DFT results

We ran RPA@r2SCAN on SO<sub>2</sub> (sulfur(IV) oxide) (Ama2) (remark: doubtful: it includes the strain energy of another functional's geometry) and found that its E<sub>f</sub> is -0.92 eV atom⁻¹. When RhNi2AgAl4 (P4/mmm) is calculated with r2SCAN, the density of states N(E) averaged over approximately E<sub>F</sub> ± 0.2 eV is 0.429 states/eV per atom. When ordered ZnS<sub>0.5</sub>Te<sub>0.5</sub> (P-4m2) (-0.8% [001] uniaxial strain) is calculated with PET-OMAD-S+D3(BJ) (machine-learned potential), the energy difference ΔE with respect to the unstrained lattice is 0.266 meV atom⁻¹ and the uniaxial stress (tension positive) is -0.443 GPa. When Cs4AuCuAs2 (C2/m) (at 8 GPa) is calculated with AK13, the relative permittivity ε<sub>r</sub> (electronic contribution, averaged over directions) is 6.777 and the static refractive index n(0) averaged over directions is 2.603. We ran r2SCAN on PtGe2 (Pnnm) (-2% biaxial strain in the (001) plane) and found that its longest Ge bond length in the first coordination shell is 2.519 Å and its strain along the (001) plane normal is 4.198 %. We ran PBEsol on NaScBi<sub>2</sub>O<sub>6</sub> (R3) and found that its E<sub>f</sub> is -1.80 eV atom⁻¹. When In<sub>2</sub>GaTeSe<sub>2</sub> (P3m1) (-1.6% [11-20] uniaxial strain) is calculated with HISS, the calculated lowest direct band-gap energy E<sub>dir</sub> is 0.948 eV. We ran PBEsol on CaNi2Si (R-3m) and found that its elastic constant C<sub>13</sub> is 32.74 GPa, its elastic constant C<sub>33</sub> is 121.5 GPa, its elastic constant C<sub>44</sub> is 19.79 GPa, its polarization-averaged intraband plasma energy is 5.833 eV, its free-carrier plasma energy in the ab plane is 6.925 eV and its unscreened plasma frequency along c is 2.483 eV.